First-principles data

tetragonal manganese distannide (MnSn2) [#140] by DFT (r2SCAN) => lattice constant a 6.794 Å, lattice constant c 5.599 Å, density 7.514 g/cm³, mean distance to the nearest neighbour 2.866 Å [experiment: a = 6.66 Å (tI12)]
tetragonal Al3As2Sb [#119], under biaxial strain of +0.75% in the (110) plane by DFT (r2SCAN) => strain normal to the (110) plane -0.711 %
ZrMoSe3Te [P3m1] by r2SCAN+rVV10 => lattice constant a 3.563 Å, lattice constant c 13.21 Å, density 6.306 g/cm³, mean distance to the nearest neighbour 2.652 Å, shortest distance from Zr to its first shell of neighbours 2.672 Å, longest distance from Zr to its first shell of neighbours 2.679 Å
monoclinic Sr2MnZnO2Te2 [#8] by LDA+U => net magnetic moment 0.0 μB per atom
BeCd2ZnTe4 [R3m] by PET-OMAD-S (machine-learned potential) (remark: without LO-TO splitting) => highest zone-center phonon frequency 465 cm⁻¹
AlB2-type HfB2 [P6/mmm] by TPSS => density of states within about 0.2 eV of the Fermi level 0.093 states/eV per atom
orthorhombic Ga2AlB2N5 [#44] by HISS => calculated smallest direct gap 4.962 eV
Pb2Sn2Se2TeS [Pmm2] by hybrid DFT (HSE06) (remark: doubtful: it includes the strain energy of another functional's geometry) => energy of mixing from PbSnSeTe and PbSnSeS in the Pmm2 structure 12.38 meV/atom
trigonal RbCaSbI6 [#149] by HISS+SOC => calculated band gap 3.1 eV
tetragonal CaCu2Zn2B [#123] by DFT-PBEsol => bulk modulus 98 GPa
monoclinic HgZn3SSe3 [#8] by DFT-PBEsol => mean electron effective mass 0.06 electron masses
hexagonal TiSn [#194] by DFT-PBEsol => lowest optical phonon at the zone centre (negative if imaginary) 118.9 cm⁻¹
orthorhombic Ta2NbHfN4 [#25] by r2SCAN+SOC => calculated band gap 0.0 eV
rhombohedral Rb2PbSe2O8 [#166], using the K2PbSe2O8 cell parameters by HSE06+BSE => binding energy of the lowest direct exciton 1.666 eV, energy of the lowest bright exciton 4.106 eV, refractive index at 589 nm with excitons 1.923
FeB-type titanium monosilicide, +1% biaxial (001) strain at constant perpendicular cell length by DFT (r2SCAN) (remark: without LO-TO splitting) => highest zone-center phonon frequency 447 cm⁻¹
W2MoCr [Fm-3m] by DFT (r2SCAN) (remark: without LO-TO splitting) => highest zone-center phonon frequency 280 cm⁻¹
BaMnGa2Ge [P4/mmm], +2.4% biaxial strain in the (100) plane, other dimensions held by DFT (r2SCAN) => lowest optical phonon at the zone centre (negative if imaginary) 95.45 cm⁻¹
orthorhombic YCoC2 [#38] by DFT (r2SCAN) => bulk modulus 179 GPa
tetragonal Zn2SnSiAs4 [#121], at a pressure of 1.5 GPa by DFT (LDA) (remark: doubtful: the gap is so narrow that the bands may be crossed or inverted) => calculated smallest direct gap 0.193 eV
rhombohedral Ta2Co3Cu [#166] by DFT (r2SCAN) => Poisson's ratio (Hill average) 0.289, longitudinal speed of sound in a polycrystal 5.638 km/s, transverse speed of sound in a polycrystal 3.072 km/s, elastic Debye temperature 438.7 K
tetragonal HfV2WO10 [#75] by mBEEF (remark: doubtful) => hole mass (harmonic mean over directions) 0.569 m_e
tetragonal K2RbNbO4 [#82] by MVS => mean electron effective mass 0.64 electron masses
hexagonal La2LuScO6 [#187] by DFT (r2SCAN) => calculated smallest direct gap 2.083 eV
monoclinic YSc3Ga2N6 [#10] by WC => mean electron effective mass 0.20 electron masses
tetragonal BaRh2GaAs [#107] by DFT-PBEsol => bulk modulus 72 GPa
trigonal Ba2NiPdO6 [#164] by DFT (r2SCAN) => mean electronic relative permittivity 5.446, long-wavelength refractive index (mean over directions) 2.334
tetragonal W2IrNi [#123] by hybrid DFT (HSE06) => density of states within about 0.2 eV of the Fermi level 0.403 states/eV per atom, mean Fermi velocity 5.892 10⁵ m/s, shear modulus (Hill average) 156.6 GPa, Young's modulus (Hill average) 405.3 GPa, elastic constant C11 443.1 GPa, elastic constant C12 310.3 GPa
trigonal MoSi5Ge6 [#156] by HISS => density of states within about 0.4 eV of the Fermi level 0.168 states/eV per atom
monoclinic Hf2GeS4Se2 [#8], using the Hf2ZrS4Se2 cell parameters by r2SCAN+D3(BJ) (remark: without LO-TO splitting) => highest zone-center phonon frequency 357 cm⁻¹
Cu2CdHfSe2Te2 [Fmm2] by DFT-PBEsol (remark: doubtful) => mean electronic relative permittivity 10.86, long-wavelength refractive index (mean over directions) 3.295
tetragonal BaAu2O4 [#88] by hybrid DFT (HSE06) => formation energy -1.0 eV per atom
Mo5S2Se6Te2 [P3m1], on the lattice of Hf5S2Se6Te2 by rVV10 (remark: doubtful) => net magnetic moment 0.5 μB per atom